Simulation summary

Within r2SCAN+U, Rb₂UBr₄F₂ (C2/m, monoclinic) is found to have a site moments (U) of 1.59 μB and a site moments (F) of -0.04 μB.

BaPdTeO₆ (P312, trigonal) was studied in DFT (r2SCAN), where its bulk modulus equals 100 GPa.

Within DFT (r2SCAN), Ca2Ni12Cu5 (R-3m) is found to have a states at the Fermi level of 1.14 per eV per atom.

Ni₁₅RhGe₄ (nickel rhodium germanide) (P4/mmm, tetragonal) was studied in DFT (r2SCAN), where its site moments (Rh) equals 0.97 μB.

Within DFT (r2SCAN), Sc₂Rh₃In₂ intermetallic (R3̄m, rhombohedral) is found to have a plasma frequency of 4.11 eV, a rms Fermi velocity of 5.10 ×10⁵ m/s, a resistivity times mean free path of 16.3 ×10⁻¹⁶ Ω m², a lowest plasma frequency of 4.09 eV, a highest plasma frequency of 4.12 eV and a resistivity times mean free path along best axis of 16.0 ×10⁻¹⁶ Ω m².

C36H26Br2N2O8 (P-1) was studied in r2SCAN+rVV10, where its field gradient Vzz (N) equals 2.40 ×10²¹ V/m², its field gradient's asymmetry (N) equals 0.51, its quadrupole coupling size (N) equals 1.19 MHz, its highest NQR line (N) equals 1.04 MHz, its field gradient Vzz (Br) equals 72.6 ×10²¹ V/m² and its field gradient's asymmetry (Br) equals 0.12.

ZnCo₃O₇ (zinc cobalt oxide) (R3̄, rhombohedral) was studied in r2SCAN+U, where its electron density of states mass equals 8.7 m_e, its effective density of conduction states at 300 K equals 6.4e+20 per cm³, its distance to the next conduction band of its spin equals 0.16 eV, its hole mass equals 6.8 m_e, its hole density of states mass equals 9.4 m_e and its effective density of valence states at 300 K equals 7.2e+20 per cm³.

L11 CoPt (R-3m) was studied in DFT (r2SCAN), where its resistivity times mean free path along worst axis equals 11.1 ×10⁻¹⁶ Ω m² and its spin polarisation of current equals 26 %.

Hf3RhN (Cmcm) was studied in DFT (r2SCAN), where its interband ε2 (3 eV) equals 10 and its interband ε2 (5 eV) equals 8.8.

Within DFT (r2SCAN), Sc6CoRu5 (Immm) (remark: metallic, and in good metals electrons carry most of the heat) is found to have a bulk over shear modulus of 2.41, a longitudinal sound speed of 5.47 km/s, a transverse sound speed of 2.82 km/s, a mean sound speed of 3.16 km/s, a Debye temperature of 372 K and a minimum lattice thermal conductivity of 0.97 W/(m K).

Within r2SCAN+rVV10, LaAsSe (Pnma, orthorhombic) is found to have a states at the Fermi level of 0.004 per eV per atom.

Fe₃Sn₂Ge (iron tin germanide) (P6/mmm, hexagonal) was studied in DFT (r2SCAN), where its magnetisation equals 0.80 T and its spin polarisation at Fermi level equals 15 %.